DFT results

At the r2SCAN level, BAl4PSb4 (space group R3m) shows an electronic DOS in a window of about ±0.2 eV centered on the Fermi energy of 0.024 states/eV per atom. According to BEEF-vdW, V6NiBi2 intermetallic (space group P-62m, #189) has an electronic DOS in a window of about ±0.2 eV centered on the Fermi energy of 1.196 states/eV per atom. At the r2SCAN level, PtS3SeW (space group P3m1, #156) shows an electronic DOS in a window of about ±0.2 eV centered on the Fermi energy of 0.150 states/eV per atom. At the MS2 level, NbWPtCu intermetallic (space group Pmm2, #25) shows an electronic DOS in a window of about ±0.2 eV centered on the Fermi energy of 0.690 states/eV per atom and an average v_F of 3.884 10⁵ m/s. At the PBEsol level, PdAuAgSn2 (space group P3m1) shows an electronic DOS in a window of about ±0.2 eV centered on the Fermi energy of 0.315 states/eV per atom. At the LDA level, NiSi (nickel silicide) (space group Pmmn, #59) (sheared by +5.4% between the [010] and [100] axes) shows an electronic DOS in a window of about ±0.2 eV centered on the Fermi energy of 0.292 states/eV per atom, an average v_F of 5.692 10⁵ m/s, an E_strain of 14.99 meV atom⁻¹ and a shear stress component of 7.995 GPa. At the revTPSS level, LaScRu2O6 (space group R3) shows an electronic DOS in a window of about ±0.2 eV centered on the Fermi energy of 0.469 states/eV per atom, a spin polarisation in the vicinity of the Fermi level of -92.94 % and a highest spin moment of any atom of 0.843 μB. According to r2SCAN-L, IrNiSi (iridium nickel silicide) (space group P4/nmm, #129) has an electronic DOS in a window of about ±0.2 eV centered on the Fermi energy of 0.815 states/eV per atom. According to r2SCAN+rVV10, CoPd5 intermetallic (space group P-6m2, #187) (biaxially strained by -0.8% in the (0001) plane) has an electronic DOS in a window of about ±0.2 eV centered on the Fermi energy of 1.091 states/eV per atom, a spin polarisation in the vicinity of the Fermi level of -60.38 %, a highest spin moment of any atom of 2.227 μB, an E_strain of 2.053 meV atom⁻¹ and a ⟨σ_∥⟩ (tension positive) of -2.928 GPa. According to WC, Ru2NiAl intermetallic (space group Fm-3m, #225) has an electronic DOS in a window of about ±0.2 eV centered on the Fermi energy of 1.139 states/eV per atom and an average v_F of 2.738 10⁵ m/s. According to PBEsol, Ta2WMoN4 (tantalum tungsten molybdenum nitride) (space group P3m1, #156) has an electronic DOS in a window of about ±0.2 eV centered on the Fermi energy of 0.299 states/eV per atom. At the PBEsol level, NiCu2Al4 intermetallic (space group Cmmm, #65) (with the lattice vectors of IrCu2Al4) shows an electronic DOS in a window of about ±0.2 eV centered on the Fermi energy of 0.203 states/eV per atom, a G_Hill of 67.78 GPa, a Hill Young's modulus E_H of 167.5 GPa, a polycrystalline Poisson's ratio ν (Hill average) of 0.235, a longitudinal acoustic velocity (polycrystalline average) of 6.332 km/s and a polycrystalline transverse sound velocity of 3.725 km/s.